PET-MAD-S 1.6 (machine-learned potential) gives the (100) surface of PtAl2 (space group #140) (film thickness 6.1 Å) a surface energy of 1.6 J/m2.
WC gives the (001) surface of moganite (SiO2) (film thickness 10.3 Å) (remark: doubtful: it includes the strain energy of another functional's geometry) a surface energy of 2.3 J/m2. As measured, SiO2 (amorphous) has a mean surface energy of 0.259 J/m² (296 K, heat of solution).
r2SCAN meta-GGA predicts that the (110) surface of cristobalite-like GeSe2 (space group #122) (film thickness 6.1 Å) (remark: doubtful: it includes the strain energy of another functional's geometry) has a surface energy of 0.5 J/m2.
DFT (PBE) predicts that the (100) surface of IrPdSi2 (space group #31) (film thickness 5.2 Å) has a surface energy of 1.8 J/m2.
DFT-LDA predicts that the (11-20) surface of AlCu (space group R-3m) (9.6 Å film) (remark: doubtful: it includes the strain energy of another functional's geometry) has a surface energy of 1.6 J/m2.
DFT (PBE) gives the (100) surface of D022-TiGa3 (space group #139) (film thickness 5.7 Å) a surface energy of 1.4 J/m2.
revPBE gives the (111) surface of L12 Ni3Fe (space group #221) (film thickness 10.2 Å) (remark: doubtful: it includes the strain energy of another functional's geometry) a surface energy of 1.8 J/m2.
SevenNet-0 (machine-learned potential) gives the (001) surface of B20 CrSi (film thickness 6.8 Å) a surface energy of 1.9 J/m2.